First-principles data

Compound, Case, Functional, Remark, Energetically favored charge state with the Fermi level at the top of the valence band of amorphous In2O3 [e], "q(EF = E_CBM), a-In2O3 [e]"
substitutional In on an Hf site near the amorphous HfO2/amorphous In2O3 interface, "2.2 Å from interface 1 in a-HfO2, coordinated by 6 O", HISS, one site in one model; shallow levels aren't counted, 1, -1